Computed values

Within r2SCAN, a Si substitutional on Cu in Cu2SnTe3 (#8) (substituted fraction x = 1/10) is found to have a substitution energy of 2.1 eV.
Within PET-OMat-S (machine-learned potential), Si substituting for N (site 3 of 7) in Y3Sc4N7 (Imm2) (1 in 14) is found to have a substitution energy of 5.3 eV.
A Ti substitutional on In in 3R-AgInO2 (substituted fraction x = 1/7) was studied in LDA (remark: doubtful: it includes the strain energy of another functional's geometry), where its substitution energy equals -3.4 eV.
Within r2SCAN+D3(BJ)-ATM, a C substitutional on P (site 4 of 6) in Ga5Al3P6As2 (#8) (substituted fraction x = 1/12) is found to have a substitution energy of 3.0 eV.